Simulation summary

formula; space group; system; experiment; theory; remark; result
rhombohedral germanium monotelluride; -; at 0.5 gigapascals; GeTe (R3m) at ambient pressure: optical gap = 0.5 eV; HSE06; -; theoretical band gap 0.72 eV
ZrTe; Pnma; on the lattice of TiTe; -; PBEsol; -; lowest q = 0 optical phonon frequency ν_opt (minus sign if imaginary) 73.38 1/cm
Co2Sn3; P-3m1; on the lattice of Co2In3; -; PBEsol; -; density of states N(E) averaged over approximately EF ± 0.2 eV 0.499 states/eV per atom
SSeZn2; I-42d; (110) plane strained biaxially by +0.5%; -; r²SCAN; without LO-TO splitting; top zone-centre optical mode 309 1/cm